Simulation summary

Y5AlTe4 [I4/m]
functional: r2SCAN
ρ: 5.58 g/cm^3
ΔE vs. competing phases: 12 meV atom⁻¹
E_coh per atom: 4.68 eV/atom
DOS(EF): 0.37 per eV per atom

Sc2Ni2In [P4/mbm]
functional: r2SCAN
magnetic moment: 0.00 μB/atom

ordered Hf0.25Zr0.75N [Pm-3m]
functional: r2SCAN, from the Fermi surface
directionally averaged Drude plasma energy: 8.80 eV

Tm3MgIr4 [R-3m]
functional: r2SCAN
cell volume per atom: 17.9 Å^3/atom

Ca2GeV2O8 [C2/m]
functional: r2SCAN+U
ρ: 4.13 g/cm^3
ΔE vs. competing phases: 48 meV atom⁻¹

CdZn2S3 [Cc]
functional: r2SCAN
cell volume per atom: 21.3 Å^3/atom

Y3TaO7 [C2221]
functional: r2SCAN+rVV10
formation energy per atom: -3.77 eV/atom

WNi9Ga2 [P4/mmm]
functional: r2SCAN
cell volume per atom: 11.2 Å^3/atom

GdUTe4 [Imm2]
functional: r2SCAN
magnetic moment: 0.00 μB/atom

Ag3Te2 [P-42_1m]
functional: r2SCAN+rVV10
ρ: 7.55 g/cm^3
ΔE vs. competing phases: 37 meV atom⁻¹
E_coh per atom: 2.94 eV/atom
DOS(EF): 0.74 per eV per atom

Nb3AlC2 [P6_3/mmc]
functional: PBEsol
modulus of rigidity: 148 GPa
Young modulus: 361 GPa

Sr3(BO3)As [P6_3/mmc]
functional: AMSET without the carriers' screening of phonons (r2SCAN's bands fitted to HSE06's, with spin-orbit coupling)
μh (AMSET, 900 K): 1 cm²/Vs
peak thermoelectric power factor (PF) for holes calculated with AMSET at 900 K: 3.2 μW/(cm K²)
AMSET-predicted Seebeck coefficient α at nh = 10¹⁹ cm⁻³ and T = 900 K: 557 μV/K
peak p-type ZT at 900 K with an assumed lattice thermal conductivity: 0.27
μh (AMSET, 900 K, second-best axis): 0.0 cm²/Vs
polar optical phonon scattering rate of holes in the pure crystal at 900 K: 980.7 per ps

Pd3S2 [R32]
functional: r2SCAN
calculated band gap: 0.00 eV

ordered Mg0.75Zn0.25O [Cm]
functional: r2SCAN, of the electrons alone, at long wavelengths
double refraction: 0.023
refractive index: 1.757

Ag4HfTe4 [I-42m]
functional: HSE06
calculated band gap: 2.29 eV

Ba5Ag2Bi [I4/mcm]
functional: r2SCAN
cell volume per atom: 41.3 Å^3/atom